Within r2SCAN+rVV10, the etch step (*NH)Si(CH3)3 + HF(g) + H2O(g) → *NH2 + H2O(g) + SiF(CH3)3(g) (HF breaking the last Si-N back bond, with H2O as the proton's relay) on SiO2(101) surface in the α-cristobalite phase with a silanol number of 4.9 OH/nm² (single silanols) (lateral cell size: 1.63 nm²) is found to have a highest occupied level of the slab (before the step, relative to vacuum) of -6.78 eV, a lowest unoccupied level of the slab (before the step, relative to vacuum) of -1.37 eV, a highest occupied level of the slab (after the step, with any gaseous product gone, relative to vacuum) of -6.79 eV and a lowest unoccupied level of the slab (after the step, with any gaseous product gone, relative to vacuum) of -1.22 eV.